Calculated properties

Formula, Space group, System, Functional, Remark, Result
NbSn2S6, P-3m1, "As substituting for S (site 3 of 3), 1 in 24", r2SCAN+D3(BJ), -, N(E) within ~0.4 eV of E_F 0.207 states/eV per atom
intermetallic Ag3Zn3Sn2, Pmm2, -, DFT-r2SCAN, -, N(E) within ~0.4 eV of E_F 0.278 states/eV per atom
intermetallic WAl12, Im-3, -, optB86b-vdW, -, N(E) within ~0.4 eV of E_F 0.330 states/eV per atom
rhenium nitride Re2N, P63/mmc, "neutral native N interstitial, calculated in a cell of 24 atoms", DFT-PBEsol, -, N(E) within ~0.4 eV of E_F 0.395 states/eV per atom
BaPb3, Pm-3m, -, DFT-PBEsol, -, N(E) within ~0.4 eV of E_F 0.436 states/eV per atom
WIr3O8, Cmmm, "N substituting for O (site 1 of 3), 1 in 16", vdW-DF-cx, -, N(E) within ~0.4 eV of E_F 0.394 states/eV per atom
Ag, Fm-3m, "neutral C interstitial, 27-atom cell", DFT-r2SCAN, doubtful, N(E) within ~0.4 eV of E_F 0.305 states/eV per atom
indium bismuth phosphide In2BiP, P4mm, -, DFT-PBE, -, N(E) within ~0.4 eV of E_F 0.337 states/eV per atom; mixing energy relative to InBi and InP in the P4/nmm structure 41.23 meV per atom
W9Ge6Si10Sb2, C2/m, far configuration, rev-vdW-DF2, -, N(E) within ~0.4 eV of E_F 0.255 states/eV per atom
ordered Hf0.5Ti0.5N, C2, -, DFT-PBEsol, -, N(E) within ~0.4 eV of E_F 0.385 states/eV per atom
MoAs (molybdenum monoarsenide), P63/mmc, -, DFT-PBEsol, -, N(E) within ~0.4 eV of E_F 0.477 states/eV per atom
ordered CdS0.75Se0.25, R-3m, "substitutional As on the S site (site 2 of 2), site fraction 1/12", DFT-PBE, -, N(E) within ~0.4 eV of E_F 0.196 states/eV per atom